Computed values

r²SCAN predicts that the (11-20) BaIrIn₂ surface [R3m, #160] (4.7 Å thin film) has a work function φ of 2.81 eV.
rVV10 gives a two-dimensional structure of NbWSSe₃ [Pmn2₁, #31] (2-layer-thick film) (remark: doubtful) a work function φ of 5.64 eV.
r2SCAN+rVV10 gives the (11-20) MgLaPdAg surface [R3m, #160] (9.3 Å thin film) a work function φ of 3.56 eV.
rMS-RPBEl predicts that the (100) LaO₂ surface [P-1, #2] (8.8 Å thin film) has a work function φ of 4.61 eV.